DFT results

Boltzmann equation in the hybrid HSE06 gives Ca4OF6 (P42/nmc) (temperature: 300) an average κ_L at 300 K (HSE06, BTE) of 4.56 W/m·K, a κ_L along the lowest-κ direction at 300 K (HSE06, BTE) of 4.40 W/m·K, a max-to-min anisotropy ratio of the phonon thermal conductivity at 300 K from HSE06 BTE calculations of 1.06, a mean relative phonon linewidth at 300 K (BTE, HSE06) of 2.75 % and an off-diagonal share of the lattice thermal conductivity at 300 K in an HSE06 BTE calculation of 16.52 %.
Boltzmann equation in the hybrid HSE06 gives K2SiN2 (Ibam) (temperature: 300) an average κ_L at 300 K (HSE06, BTE) of 7.17 W/m·K, a κ_L along the lowest-κ direction at 300 K (HSE06, BTE) of 1.15 W/m·K, a max-to-min anisotropy ratio of the phonon thermal conductivity at 300 K from HSE06 BTE calculations of 16.74, a mean relative phonon linewidth at 300 K (BTE, HSE06) of 3.51 % and an off-diagonal share of the lattice thermal conductivity at 300 K in an HSE06 BTE calculation of 4.47 %.